## Ca2Pd4AuSn3 (P-4m2)
DFT-r2SCAN results
reflectance at a wavelength of 450 nm: 46 %
reflectance at a wavelength of 550 nm: 59 %
reflectance at a wavelength of 633 nm: 70 %
reflectance at a wavelength of 650 nm: 71 %

## Sr2Ti6O11N2 (Cm)
DFT-r2SCAN results
mean net atomic charge of Sr from Bader analysis: 1.67 e
mean net atomic charge of Ti from Bader analysis: 2.26 e
mean net atomic charge of O from Bader analysis: -1.26 e
mean net atomic charge of N from Bader analysis: -1.50 e

## Ni9Ge2Sb (P4/mmm)
DFT-r2SCAN results
ρλ along the worst axis: 31.5 ×10⁻¹⁶ Ω m²

## Mg3Ni2Si (Fd-3m)
DFT-r2SCAN results
compression modulus: 98 GPa

## KPuSn2F8 (P-1)
r2SCAN+U results
convex hull distance ΔE_hull: 74 meV per atom
volumetric mass density: 5.17 g/cc

## Ca3Pd4Zn2 (C2/m)
DFT-r2SCAN results
reflectance at a wavelength of 450 nm: 46 %
reflectance at a wavelength of 550 nm: 53 %
reflectance at a wavelength of 633 nm: 56 %
reflectance at a wavelength of 650 nm: 56 %

## Ag8Ga2Al (C2/m)
DFT-r2SCAN results
ρλ along the worst axis: 11.7 ×10⁻¹⁶ Ω m²

## KLaPdO3 (C2/m)
DFT-r2SCAN results
DOS effective mass md* of the conduction band: 2.0 mₑ
effective conduction band density of states (300 K): 6.9e+19 cm⁻³
energy distance from the lowest conduction band to the next: 0.12 eV
hole effective mass: 3.4 mₑ
valence-band density-of-states effective mass: 7.2 mₑ
300 K effective density of valence-band states NV: 4.9e+20 cm⁻³

## Sc2MgRh4Al (P4/mmm)
DFT-r2SCAN results
formation energy per atom: -1.01 eV/atom

## SnS (P4/m)
r2SCAN+rVV10 results
mean net atomic charge of Sn from Bader analysis: 0.99 e
mean net atomic charge of S from Bader analysis: -0.99 e

## CaRh2O6 (P-31m)
DFT-r2SCAN results
Rh–O nearest-neighbor distance: 1.94 Å
Ca–O nearest-neighbor distance: 2.37 Å

## WRh2Pt6 (P42/mnm)
DFT-r2SCAN results
density of states at the Fermi level with spin-orbit coupling: 0.97 per eV per atom
atomisation energy per atom including spin-orbit effects: 5.67 eV/atom

## RbFeTiS3 (Cmcm)
DFT-r2SCAN results
occupation n_4p per Rb atom: 6.0
occupied Rb 4p band center relative to the valence band maximum: -11.97 eV
occupation n_3d per Fe atom: 6.5
occupied Fe 3d band center relative to the valence band maximum: -3.58 eV
occupation n_3d per Ti atom: 2.8
occupied Ti 3d band center relative to the valence band maximum: -2.78 eV

## K3PuV2O8 (P-3m1)
DFT-r2SCAN results
magnetisation μ0M: 0.25 T

## CsLu3Cu2Te6 (C2/m)
r2SCAN+rVV10 results
mean atomic volume: 30.8 Å³ per atom

## RbLuNiS3 (P21/m)
r2SCAN+rVV10 results
energy offset ΔE to the next same-spin valence band: 0.19 eV